Calculated properties

crystal & space group & case & lab value & theory & result \\
\hline
SnBi & I-4m2 & (100) face, film thickness 12.4 Å & - & PBE & mean distance to the nearest neighbour 3.130 Å; distance between the film's outermost nuclei 9.862 Å; shortest distance between two atoms 3.092 Å \\
ordered TiTa0.5Nb0.5Ru2 & R-3m & Zr-for-Nb substitution, substitution level 1/4 & - & PBEsol & substitution energy -0.86 eV \\
Mo & Im-3m & (001) face, film thickness 11.0 Å & Mo (bcc, Im-3m): mean surface energy = 2.2 J/m² & MEAM (force field) & surface energy 2.94 J/m² \\
SnPtS4 & C2/m & sheet, 1 layer & - & PBEsol & theoretical smallest direct gap 1.763 eV \\
ordered Ba0.75Sr0.25O & Pm-3m & - & - & rigid-ion Morse (force field) & volume 20.0 Å³ per atom \\
GeSc2SeTe3 & Imm2 & neutral vacancy on the Se sublattice, 35 atoms/cell & - & HSE06 & largest spin moment on one atom 0.223 μB \\
ordered SnS0.25Se1.75 & Pm & - & - & HSE06@PBE & theoretical widest gap near the Fermi level 1.317 eV; theoretical gap between filled and empty levels 1.317 eV \\
ordered AlP0.75Sb0.25 & P1 & Ge-for-P substitution (site 2 of 3), substitution level 1/12 & - & r²SCAN & theoretical widest gap near the Fermi level 0.863 eV; theoretical gap between filled and empty levels 0.000 eV \\